DFT results

formula & space group & theory & result \\
\hline
monoclinic K$_2$Ce(NO$_3$)$_6$ & P2$_1$/c & DFT (r2SCAN) & band gap pressure coefficient 23.7 meV/GPa; calculated band gap volume deformation potential -0.49 eV; calculated volume deformation potential of the minimum direct band gap -0.49 eV; bulk modulus (K) 20.5 GPa \\
monoclinic RbB$_3$N$_2$H$_{12}$ & P2$_1$/c & DFT (r2SCAN) & band gap pressure coefficient 149 meV/GPa; calculated band gap volume deformation potential -1.85 eV; calculated volume deformation potential of the minimum direct band gap -1.75 eV; bulk modulus (K) 12.4 GPa \\
monoclinic silver metaborate (AgBO$_2$) & C2/m & DFT (r2SCAN) & band gap pressure coefficient 19.0 meV/GPa; calculated band gap volume deformation potential -1.02 eV; calculated volume deformation potential of the minimum direct band gap -1.48 eV; bulk modulus (K) 53.6 GPa \\
monoclinic C$_{14}$H$_{11}$CsO$_4$ & C2/c & r²SCAN+rVV10 & band gap pressure coefficient -144 meV/GPa; calculated band gap volume deformation potential 1.84 eV; bulk modulus (K) 12.8 GPa \\
CsPt2Te3 & R-3m & r²SCAN+rVV10 & band gap pressure coefficient -76.3 meV/GPa; calculated band gap volume deformation potential 1.72 eV; calculated volume deformation potential of the minimum direct band gap 1.72 eV; bulk modulus (K) 22.6 GPa \\
monoclinic MnVF$_5$ & C2/c & r²SCAN+U & band gap pressure coefficient -11.6 meV/GPa; calculated band gap volume deformation potential 1.01 eV; calculated volume deformation potential of the minimum direct band gap 1.00 eV; volume scaling exponent of the magnetic moment 0.02; bulk modulus (K) 86.8 GPa \\
LaTi11O20 & P-1 & r²SCAN+U & band gap pressure coefficient -14.1 meV/GPa; calculated band gap volume deformation potential 2.13 eV; volume scaling exponent of the magnetic moment 0.49; bulk modulus (K) 151 GPa \\
rhombohedral SrBi$_2$PdO$_6$ & R3 & DFT (r2SCAN) & band gap pressure coefficient 2.3 meV/GPa; calculated band gap volume deformation potential -0.21 eV; calculated volume deformation potential of the minimum direct band gap -1.29 eV; bulk modulus (K) 91.1 GPa \\
monoclinic CsAu(IO$_3$)$_4$ & C2 & DFT (r2SCAN) & band gap pressure coefficient 16.4 meV/GPa; calculated band gap volume deformation potential -0.29 eV; calculated volume deformation potential of the minimum direct band gap -0.42 eV; bulk modulus (K) 17.8 GPa \\
Sn4GeTe4Se & R3m & r²SCAN+rVV10 & band gap pressure coefficient -91.0 meV/GPa; calculated band gap volume deformation potential 3.19 eV; calculated volume deformation potential of the minimum direct band gap 3.50 eV; bulk modulus (K) 35.1 GPa \\
RbNaMgP2O7 & Cmc21 & DFT (r2SCAN) & band gap pressure coefficient 70.9 meV/GPa; calculated band gap volume deformation potential -2.57 eV; calculated volume deformation potential of the minimum direct band gap -2.79 eV; bulk modulus (K) 36.3 GPa \\
trigonal Sr$_3$Fe$_2$MoO$_9$ & P$\bar{3}$m1 & r²SCAN+U & band gap pressure coefficient -19.3 meV/GPa; calculated band gap volume deformation potential 3.09 eV; calculated volume deformation potential of the minimum direct band gap 3.08 eV; volume scaling exponent of the magnetic moment 0.06; bulk modulus (K) 160 GPa \\
monoclinic Sr$_3$Ti$_2$MoO$_9$ & C2/m & r²SCAN+U & band gap pressure coefficient -11.6 meV/GPa; calculated band gap volume deformation potential 2.15 eV; calculated volume deformation potential of the minimum direct band gap 1.80 eV; volume scaling exponent of the magnetic moment 0.43; bulk modulus (K) 185 GPa \\
orthorhombic Rb$_2$O$_2$H$_2$SeCl$_4$ & Cmc2$_1$ & DFT (r2SCAN) & band gap pressure coefficient -84.3 meV/GPa; calculated band gap volume deformation potential 1.29 eV; calculated volume deformation potential of the minimum direct band gap 0.53 eV; bulk modulus (K) 15.3 GPa \\
hexagonal ZrSeS & P6$_3$mc & r²SCAN+rVV10 & band gap pressure coefficient -41.9 meV/GPa; calculated band gap volume deformation potential 1.18 eV; bulk modulus (K) 28.1 GPa \\
monoclinic LaAs$_5$ & P2$_1$/m & DFT (r2SCAN) & band gap pressure coefficient 0.4 meV/GPa; calculated band gap volume deformation potential -0.02 eV; bulk modulus (K) 48.7 GPa \\